Q: What does ωB97M-V//ωB97X-D3(BJ) give for gaseous [ZnF2]2 (name: zinc difluoride dimer)?
A: The weight of Zn-centered 4s orbitals in the rearranged anion's excess-electron orbital is 69 %, the weight of F-centered 2p orbitals in the rearranged anion's excess-electron orbital is 13 %, the fraction of the rearranged anion's excess-electron orbital lying outside the occupied free-atom shells is 16 % and the √⟨r²⟩ for the orbital holding the added electron in the rearranged anion is 1.8 Å.

Task: estimate the ωB97M-V//ωB97X-D3(BJ) result for gaseous [ZnBr2]2 (name: zinc dibromide dimer).
Answer: weight of Zn-centered 4s orbitals in the rearranged anion's excess-electron orbital 59 %, weight of Br-centered 4p orbitals in the rearranged anion's excess-electron orbital 27 %, fraction of the rearranged anion's excess-electron orbital lying outside the occupied free-atom shells 12 % and √⟨r²⟩ for the orbital holding the added electron in the rearranged anion 2.2 Å

Q: What does ωB97M-V//ωB97X-D3(BJ) give for gaseous ZnCp2 (name: bis(cyclopentadienyl)zinc)?
A: The weight of Zn-centered 4s orbitals in the rearranged anion's excess-electron orbital is 56 %, the weight of C-centered 2p orbitals in the rearranged anion's excess-electron orbital is 25 %, the fraction of the rearranged anion's excess-electron orbital lying outside the occupied free-atom shells is 16 % and the √⟨r²⟩ for the orbital holding the added electron in the rearranged anion is 2.3 Å.

Q: What does ωB97M-V//ωB97X-D3(BJ) give for gaseous Zn(MeCp)2 (name: bis(methylcyclopentadienyl)zinc)?
A: The weight of Zn-centered 4s orbitals in the rearranged anion's excess-electron orbital is 55 %, the weight of C-centered 2p orbitals in the rearranged anion's excess-electron orbital is 26 %, the fraction of the rearranged anion's excess-electron orbital lying outside the occupied free-atom shells is 16 % and the √⟨r²⟩ for the orbital holding the added electron in the rearranged anion is 2.3 Å.